Crystal  Symmetry  System  Method  Result
Nb<sub>4</sub>AuC<sub>2</sub>Sb  P-6m2, hexagonal  197Au Mössbauer spectroscopy  DFT (r2SCAN)  Mössbauer quadrupole splitting of gold -3.87 mm/s; EFG V<sub>zz</sub> (Au) -36.5 ×10²¹ V/m²; Au quadrupolar asymmetry parameter η<sub>Q</sub> 0.00
NbNi2Ir  P4/mmm  193Ir Mössbauer spectrum  DFT (r2SCAN)  Mössbauer quadrupole splitting of iridium -1.67 mm/s; EFG V<sub>zz</sub> (Ir) -10.9 ×10²¹ V/m²; Ir quadrupolar asymmetry parameter η<sub>Q</sub> 0.00
Mg<sub>3</sub>AuZn  Imma, orthorhombic  197Au Mössbauer spectroscopy  DFT (r2SCAN)  Mössbauer quadrupole splitting of gold -0.99 mm/s; EFG V<sub>zz</sub> (Au) -9.00 ×10²¹ V/m²; Au quadrupolar asymmetry parameter η<sub>Q</sub> 0.47
VIrGe  P-6m2, hexagonal  193Ir Mössbauer spectroscopy  DFT (r2SCAN)  Mössbauer quadrupole splitting of iridium 1.40 mm/s; EFG V<sub>zz</sub> (Ir) 9.09 ×10²¹ V/m²; Ir quadrupolar asymmetry parameter η<sub>Q</sub> 0.00
PbAuAsO<sub>4</sub>  P2/c, monoclinic  197Au Mössbauer spectroscopy  DFT (r2SCAN)  Mössbauer quadrupole splitting of gold -3.54 mm/s; EFG V<sub>zz</sub> (Au) -29.4 ×10²¹ V/m²; Au quadrupolar asymmetry parameter η<sub>Q</sub> 0.93
SrLa<sub>2</sub>Au<sub>6</sub>  P6/mmm, hexagonal  197Au Mössbauer spectroscopy  DFT (r2SCAN)  Mössbauer quadrupole splitting of gold 3.53 mm/s; EFG V<sub>zz</sub> (Au) 32.6 ×10²¹ V/m²; Au quadrupolar asymmetry parameter η<sub>Q</sub> 0.38
Fe<sub>2</sub>Pd<sub>6</sub>Au  C2/m, monoclinic  197Au Mössbauer spectroscopy  DFT (r2SCAN)  Mössbauer quadrupole splitting of gold -1.26 mm/s; EFG V<sub>zz</sub> (Au) -11.6 ×10²¹ V/m²; Au quadrupolar asymmetry parameter η<sub>Q</sub> 0.38
Cs<sub>2</sub>NaAuBr<sub>6</sub>  I4/mmm, tetragonal  197Au Mössbauer spectroscopy  r2SCAN+rVV10  Mössbauer quadrupole splitting of gold -1.63 mm/s; EFG V<sub>zz</sub> (Au) -15.4 ×10²¹ V/m²; Au quadrupolar asymmetry parameter η<sub>Q</sub> 0.00
BaNiIr<sub>2</sub>  R-3m, rhombohedral  193Ir Mössbauer spectroscopy  DFT (r2SCAN)  Mössbauer quadrupole splitting of iridium 3.41 mm/s; EFG V<sub>zz</sub> (Ir) 22.1 ×10²¹ V/m²; Ir quadrupolar asymmetry parameter η<sub>Q</sub> 0.00
Cu<sub>2</sub>AuSiSe<sub>4</sub>  I-42m, tetragonal  197Au Mössbauer spectroscopy  DFT (r2SCAN)  Mössbauer quadrupole splitting of gold 1.07 mm/s; EFG V<sub>zz</sub> (Au) 10.1 ×10²¹ V/m²; Au quadrupolar asymmetry parameter η<sub>Q</sub> 0.00
Nb3RhIr2  P4/mmm  193Ir Mössbauer spectrum  DFT (r2SCAN)  Mössbauer quadrupole splitting of iridium 0.84 mm/s; EFG V<sub>zz</sub> (Ir) 5.44 ×10²¹ V/m²; Ir quadrupolar asymmetry parameter η<sub>Q</sub> 0.00
Sr<sub>2</sub>RhIrZn<sub>6</sub>  R-3m, rhombohedral  193Ir Mössbauer spectroscopy  DFT (r2SCAN)  Mössbauer quadrupole splitting of iridium -0.24 mm/s; EFG V<sub>zz</sub> (Ir) -1.58 ×10²¹ V/m²; Ir quadrupolar asymmetry parameter η<sub>Q</sub> 0.00
Nb3IrN  Cmcm  193Ir Mössbauer spectrum  DFT (r2SCAN)  Mössbauer quadrupole splitting of iridium 4.65 mm/s; EFG V<sub>zz</sub> (Ir) 28.4 ×10²¹ V/m²; Ir quadrupolar asymmetry parameter η<sub>Q</sub> 0.62
SrLaAuS<sub>3</sub>  Cmcm, orthorhombic  197Au Mössbauer spectroscopy  DFT (r2SCAN)  Mössbauer quadrupole splitting of gold 1.40 mm/s; EFG V<sub>zz</sub> (Au) 11.4 ×10²¹ V/m²; Au quadrupolar asymmetry parameter η<sub>Q</sub> 0.99
La2AuIn8  P4/mmm  197Au Mössbauer spectrum  DFT (r2SCAN)  Mössbauer quadrupole splitting of gold -0.05 mm/s
Ra<sub>2</sub>AuInO<sub>4</sub>  P4/mmm, tetragonal  197Au Mössbauer spectroscopy  DFT (r2SCAN)  Mössbauer quadrupole splitting of gold -5.41 mm/s; EFG V<sub>zz</sub> (Au) -51.0 ×10²¹ V/m²; Au quadrupolar asymmetry parameter η<sub>Q</sub> 0.00
Rb2AgAuBr6  I4/mmm  197Au Mössbauer spectrum  r2SCAN+rVV10  Mössbauer quadrupole splitting of gold -0.30 mm/s; EFG V<sub>zz</sub> (Au) -2.80 ×10²¹ V/m²; Au quadrupolar asymmetry parameter η<sub>Q</sub> 0.00
Sr<sub>3</sub>Au<sub>2</sub>Sn<sub>7</sub>  P2/m, monoclinic  197Au Mössbauer spectroscopy  DFT (r2SCAN)  Mössbauer quadrupole splitting of gold -0.30 mm/s; EFG V<sub>zz</sub> (Au) -2.75 ×10²¹ V/m²; Au quadrupolar asymmetry parameter η<sub>Q</sub> 0.40
Y<sub>2</sub>AuAl<sub>8</sub>  P4/mmm, tetragonal  197Au Mössbauer spectroscopy  DFT (r2SCAN)  Mössbauer quadrupole splitting of gold 0.94 mm/s; EFG V<sub>zz</sub> (Au) 8.83 ×10²¹ V/m²; Au quadrupolar asymmetry parameter η<sub>Q</sub> 0.00
La<sub>2</sub>Mg<sub>4</sub>IrAg  Amm2, orthorhombic  193Ir Mössbauer spectroscopy  DFT (r2SCAN)  Mössbauer quadrupole splitting of iridium 5.08 mm/s; EFG V<sub>zz</sub> (Ir) 30.4 ×10²¹ V/m²; Ir quadrupolar asymmetry parameter η<sub>Q</sub> 0.72
Tl<sub>5</sub>AuCl<sub>4</sub>  I4/m, tetragonal  197Au Mössbauer spectroscopy  r2SCAN+rVV10  Mössbauer quadrupole splitting of gold -0.22 mm/s; EFG V<sub>zz</sub> (Au) -2.09 ×10²¹ V/m²; Au quadrupolar asymmetry parameter η<sub>Q</sub> 0.00
Sc<sub>4</sub>IrZn  F-43m, cubic  193Ir Mössbauer spectroscopy  DFT (r2SCAN)  Mössbauer quadrupole splitting of iridium 3.69 mm/s; EFG V<sub>zz</sub> (Ir) 23.9 ×10²¹ V/m²; Ir quadrupolar asymmetry parameter η<sub>Q</sub> 0.00
PtAg<sub>4</sub>Au  C2/m, monoclinic  197Au Mössbauer spectroscopy  DFT (r2SCAN)  Mössbauer quadrupole splitting of gold -1.42 mm/s; EFG V<sub>zz</sub> (Au) -13.4 ×10²¹ V/m²; Au quadrupolar asymmetry parameter η<sub>Q</sub> 0.13
V<sub>4</sub>Mo<sub>3</sub>Ir  P4/mmm, tetragonal  193Ir Mössbauer spectroscopy  DFT (r2SCAN)  Mössbauer quadrupole splitting of iridium 0.27 mm/s; EFG V<sub>zz</sub> (Ir) 1.76 ×10²¹ V/m²; Ir quadrupolar asymmetry parameter η<sub>Q</sub> 0.00
Sc<sub>4</sub>Pd<sub>3</sub>Au<sub>2</sub>  C2/m, monoclinic  197Au Mössbauer spectroscopy  DFT (r2SCAN)  Mössbauer quadrupole splitting of gold -1.00 mm/s; EFG V<sub>zz</sub> (Au) -9.40 ×10²¹ V/m²; Au quadrupolar asymmetry parameter η<sub>Q</sub> 0.15
ZrTiIr2  P4/mmm  193Ir Mössbauer spectrum  DFT (r2SCAN)  Mössbauer quadrupole splitting of iridium -1.36 mm/s; EFG V<sub>zz</sub> (Ir) -8.80 ×10²¹ V/m²; Ir quadrupolar asymmetry parameter η<sub>Q</sub> 0.00
CuAuF<sub>4</sub>  P-1, triclinic  197Au Mössbauer spectroscopy  DFT (r2SCAN)  Mössbauer quadrupole splitting of gold 1.07 mm/s; EFG V<sub>zz</sub> (Au) 9.12 ×10²¹ V/m²; Au quadrupolar asymmetry parameter η<sub>Q</sub> 0.83
Ca2Au  C2/m  197Au Mössbauer spectrum  DFT (r2SCAN)  Mössbauer quadrupole splitting of gold 1.11 mm/s; EFG V<sub>zz</sub> (Au) 9.96 ×10²¹ V/m²; Au quadrupolar asymmetry parameter η<sub>Q</sub> 0.57
MoNi<sub>6</sub>Au  P4/mmm, tetragonal  197Au Mössbauer spectroscopy  DFT (r2SCAN)  Mössbauer quadrupole splitting of gold 0.11 mm/s
SrPtAuSb2  P21/m  197Au Mössbauer spectrum  DFT (r2SCAN)  Mössbauer quadrupole splitting of gold -0.41 mm/s; EFG V<sub>zz</sub> (Au) -3.80 ×10²¹ V/m²; Au quadrupolar asymmetry parameter η<sub>Q</sub> 0.27
LaAu<sub>3</sub>Sc<sub>4</sub>O<sub>12</sub>  Im-3, cubic  197Au Mössbauer spectroscopy  DFT (r2SCAN)  Mössbauer quadrupole splitting of gold 0.98 mm/s; EFG V<sub>zz</sub> (Au) 8.01 ×10²¹ V/m²; Au quadrupolar asymmetry parameter η<sub>Q</sub> 0.99
YAuS<sub>2</sub>  C2/c, monoclinic  197Au Mössbauer spectroscopy  r2SCAN+rVV10  Mössbauer quadrupole splitting of gold -5.12 mm/s; EFG V<sub>zz</sub> (Au) -48.2 ×10²¹ V/m²; Au quadrupolar asymmetry parameter η<sub>Q</sub> 0.11